Calculated properties

Q: What does a mean-field microkinetic model on r²SCAN+rVV10//rev-vdW-DF2 (worse than guessing on published processes) give for an ALD cycle of NiCp2 then CH3OH depositing Ni thermally on Ni(111) (doses: 10 Pa for 2 s then 100 Pa for 10 s, with 5 s purges) (remark: this model missed its lab check; the model has no sink for the precursor's carbon, so any that stays limits growth; no growth of Ni, with solid C favoured; that may be false, as this functional puts deposition too far uphill)?
A: The net Ni GPC at 100 °C is 0.00 atoms/nm², the net Ni GPC at 200 °C is 0.00 atoms/nm², the net Ni GPC at 300 °C is 0.00 atoms/nm² and the net Ni GPC at 400 °C is 0.00 atoms/nm².